Calculated properties

crystal & system & functional & remark & shortest bond from adsorbate Cl to surface Y [Å] & shortest bond from adsorbate Ti to surface O [Å] & largest Δd(Ti-Cl) on adsorption [Å] \\
\hline
TiCl$_{4}$ on pristine cubic (bixbyite) Y$_{2}$O$_{3}$(111) & molecular adsorption, coverage 0.52 nm⁻² & r2SCAN+rVV10 & at best metastable, as a reacted form is lower in r2SCAN+rVV10 & 2.85 & 1.73 & 0.277 \\